crystal & space group & case & theory & remark & electron affinity [eV] \\
\hline
(0 1 0) orthorhombic barium aluminum oxide BaAl4O7 surface & Pmn2_1 & terminated by 2 O, with BaAl2 beneath, from the bulk band edges & r2SCAN & - & 2.24 \\
(0 0 1) monoclinic strontium indium iridium oxide Sr2InIrO6 surface & P2_1/c & Sr2O2-terminated, with 2 O beneath, from the bulk band edges & r2SCAN & - & 2.69 \\
(1 1 0) tetragonal BeZnGe2As4 surface & I-4 & As-terminated, with ZnGe beneath, from the bulk band edges & r2SCAN & - & 4.16 \\
KGdGeS4 & P21 & (10-1) surface, ending in Gd over S, from the bulk band edges & r²SCAN+rVV10 & - & 2.80 \\
(-1 1 3) triclinic Ba2ZnB6O12 surface & P-1 & O-terminated, with O and O beneath, from the bulk band edges & HSE06 & - & 1.51 \\
NiGeO3 & Pmma & (001) surface, ending in O over Ge and 2 O, from the bulk band edges & HSE06 & - & 5.46 \\
NaTmS2 & R-3m & (10-11) surface, ending in half a plane of Na over S, from the bulk band edges & HSE06 & 4f levels left out & 2.45 \\
Sb2TeSe2 & R-3m & (01-18) surface, ending in Se over Sb, from the bulk band edges & HSE06 & - & 4.16 \\
(1 1 0) cubic silver tantalum telluride Ag3TaTe4 surface & P-43m & terminated by a half layer of Ag2Te2, with AgTaTe2 beneath, from the bulk band edges & HSE06 & - & 2.88 \\
(2 0 -3) monoclinic NaCu2(SeO4)2(OH)2 surface & C2/m & terminated by OH (out of O5H), with 4 O (out of O5H) and Se beneath, from the bulk band edges & r2SCAN & - & 6.41 \\
(1 0 1) tetragonal barium yttrium oxide Ba3Y2O6 surface & I4/mmm & O-terminated, with Y beneath, from the bulk band edges & r2SCAN & - & 1.00 \\
(1 1 0) orthorhombic AgGaTeSe surface & I2_12_12_1 & AgGaTe2-terminated, with Se beneath, from the bulk band edges & r²SCAN+rVV10 & - & 4.57 \\
C12H16CaK2N12O16 & C2/m & (22-1) surface, ending in HO (out of HON) over H (out of C2H2ON), CN (out of CHN), HO2, half a plane of K2C2, HON, H (out of CHN), C2HON (out of C2H2ON), N (out of HON) and CHON, from the bulk band edges & r²SCAN+rVV10 & - & 1.63 \\
(0 0 1) inverse trirutile Cr2WO6 surface & P4_2/mnm & CrO2-terminated, with WO2 beneath, from the bulk band edges & HSE06 & - & 2.55 \\
(2 0 -1) monoclinic ZnNbO3F surface & C2/m & F-terminated, with Zn and 2 O beneath, from the bulk band edges & r2SCAN & - & 3.30 \\
(1 1 -1) monoclinic lanthanum molybdenum oxide LaMoO4 surface & C2/c & terminated by a half layer of O, with Mo, O, O, La, O, O, La, O, O, Mo, 2 O and Mo beneath, from the bulk band edges & r²SCAN+U & - & 4.90 \\
(1 0 0) orthorhombic intermetallic BaCaSn surface & Pnma & Ba-terminated, with Ca beneath, from the bulk band edges & HSE06 & - & 1.58 \\
(1 0 0) tetragonal lithium beryllium phosphide LiBeP surface & P4/nmm & terminated by a half layer of LiBeP, with LiBeP beneath, from the bulk band edges & HSE06 & - & 3.00 \\
(1 0 0) monoclinic NaLaNiWO6 surface & P2_1/m & terminated by 2 O, with O and Na beneath, from the bulk band edges & r²SCAN+U & - & 2.79 \\
LaGeBO5 & P31 & (10-10) surface, ending in O over O, LaGe and O, from the bulk band edges & HSE06 & - & 2.35 \\
LiSr2Al(CN2)4 & C2/c & (11-1) surface, ending in LiAl over 3 N, from the bulk band edges & HSE06 & - & 2.30 \\
La3AgSiS7 & P63 & (10-11) surface, ending in S over half a plane of S, Ag, La (out of LaS) and La2S2, from the bulk band edges & HSE06 & - & 3.36 \\
(0 1 0) triclinic C8H9CoNO6 surface & P-1 & N-terminated, with H beneath, from the bulk band edges & HSE06 & - & 2.98 \\
La2MoN4 & P21/c & (010) surface, ending in N over La and LaN2, from the bulk band edges & r2SCAN & - & 1.39 \\
(0 1 0) monoclinic InPO4·2H2O surface & - & terminated by H (out of OH2), with a half layer of O, OH (out of OH2) and PO beneath, from the bulk band edges & HSE06 & - & 2.67 \\
(10-11) rhombohedral barium strontium iridium oxide Ba3SrIrO6 surface & R-3c & terminated by a half layer of Ba, with O beneath, from the bulk band edges & HSE06 & The ionisation energy lies outside the usual range, so it may be wrong & 2.80 \\
(1 0 0) tetragonal YBi(AsO4)2 surface & I-4m2 & terminated by 2 O, with YBiAs2O4 beneath, from the bulk band edges & HSE06 & - & 3.16 \\
(0 1 0) monoclinic La4N2Se2S surface & C2/m & La4N2Se2S-terminated, with La4N2Se2S beneath, from the bulk band edges & HSE06 & - & 2.32 \\
(0 1 0) monoclinic mercury cadmium telluride HgCd2Te3 surface & Cc & HgCdTe2-terminated, with Cd2Te2 beneath, from the bulk band edges & HSE06 & - & 4.60 \\
(1 2 1) orthorhombic yttrium scandium oxide YScO3 surface & Pnma & O-terminated, with 2 O, O and O beneath, from the bulk band edges & HSE06 & - & 1.09 \\
(1 0 0) orthorhombic antiperovskite Ca3SiO surface & Pnma & Ca-terminated, with CaSiO beneath, from the bulk band edges & r2SCAN & The ionisation energy lies outside the usual range, so it may be wrong & 1.39 \\
beta-Ge3N4 & P63/m & (11-20) surface, ending in half a plane of N over Ge, from the bulk band edges & HSE06 & - & 3.31 \\